Within DFT-HSE06, Cl on O's site next to La on Zr's site in monoclinic ZrO2 (P21/c) is found to have a (+4/+2) transition level above the valence band of 0.50 eV, a (+4/+2) transition level below the conduction band of 4.70 eV, a (+2/0) transition level above the valence band of 0.72 eV, a (+2/0) transition level below the conduction band of 4.49 eV, a (0/−1) acceptor level above the valence band of 4.90 eV and a (0/−1) acceptor level below the conduction band of 0.30 eV.

V_Hf–F_O in HfO₂ (Pca2₁) was studied in DFT-r2SCAN (remark: F_O–v_Hf(+1) can rearrange into a lower defect; the host may rearrange around F_O–v_Hf(+1); the host may rearrange around F_O–v_Hf(0); F_O–v_Hf can rearrange into a lower defect), where its (+1/0) donor level above the valence band equals 0.29 eV.

The point defect Snᵢ in BaSnS₃ (Pnma) was studied in DFT-HSE06 (remark: further charges may be stable), where its (+4/+2) transition level above the valence band equals 0.50 eV, its (+4/+2) transition level below the conduction band equals 1.18 eV, its (+2/0) transition level above the valence band equals 0.98 eV and its (+2/0) transition level below the conduction band equals 0.71 eV.

Within DFT-HSE06, interstitial Si in tetragonal SiS2 (I-42d) (remark: further charges may be stable) is found to have a (−1/−2) double acceptor level above the valence band of 3.35 eV and a (−1/−2) double acceptor level below the conduction band of 0.85 eV.

Within r²SCAN with HSE06 band edges, the point defect F_Se in AgZn₂AlSe₄ (I4̄2m) is found to have a (+1/−1) transition level above the valence band of 1.86 eV and a (+1/−1) transition level below the conduction band of 0.35 eV.

Within DFT-HSE06, the point defect Hg_Mg in MgHgTe₂ (I4̄2d) is found to have a (+2/0) transition level above the valence band of 0.01 eV and a (+2/0) transition level below the conduction band of 1.62 eV.

The point defect Hᵢ in SrY₂S₄ (Pnma) was studied in DFT-HSE06, where its (+1/−1) transition level above the valence band equals 1.91 eV and its (+1/−1) transition level below the conduction band equals 0.85 eV.

Within r²SCAN with HSE06 band edges, the point defect S_Ga in Ga₂SiS (I4̄2d) (remark: further charges may be stable) is found to have a (0/−1) acceptor level above the valence band of 0.57 eV and a (0/−1) acceptor level below the conduction band of 1.55 eV.

Within DD-RSH-CAM, Se vacancy in LaCuOSe (P4/nmm) (remark: further charges may be stable) is found to have a (+2/0) transition level above the valence band of 0.93 eV, a (+2/0) transition level below the conduction band of 2.36 eV, a (0/−1) acceptor level above the valence band of 2.70 eV, a (0/−1) acceptor level below the conduction band of 0.60 eV, a (−1/−2) double acceptor level above the valence band of 2.81 eV and a (−1/−2) double acceptor level below the conduction band of 0.49 eV.

The point defect V_Zn in LaZn₃As₃ (Pnma) (4c position, (x, y, z) = (0.43, 0.25, 0.96)) was studied in r²SCAN with HSE06 band edges, where its (0/−1) acceptor level above the valence band equals 0.01 eV, its (0/−1) acceptor level below the conduction band equals 0.44 eV, its (−1/−2) double acceptor level above the valence band equals 0.03 eV and its (−1/−2) double acceptor level below the conduction band equals 0.42 eV.

Hf on Y's site in Y2(CN2)3 (C2/m) was studied in DFT-HSE06, where its (+1/0) donor level above the valence band equals 3.46 eV, its (+1/0) donor level below the conduction band equals 0.11 eV, its (0/−1) acceptor level above the valence band equals 3.52 eV and its (0/−1) acceptor level below the conduction band equals 0.05 eV.

The point defect Caᵢ in anti-Ruddlesden-Popper Ca₄Sb₂O was studied in DFT-HSE06 (remark: further charges may be stable), where its (+2/+1) double donor level above the valence band equals 1.51 eV, its (+2/+1) double donor level below the conduction band equals 0.03 eV, its (+1/0) donor level above the valence band equals 1.54 eV and its (+1/0) donor level below the conduction band equals 0.00 eV.